crystal, system, theory, formation energy in BEEF-vdW [eV per atom], spread of the formation energy over BEEF-vdW's ensemble [eV per atom], spread of the energy above the mixture of its competing phases [meV per atom], share of the ensemble in which it lies below the mixture of its competing phases [%]
eta-Ti₄Co₂O, compare: mixture, BEEF-vdW, -1.015, 0.099, 17, 94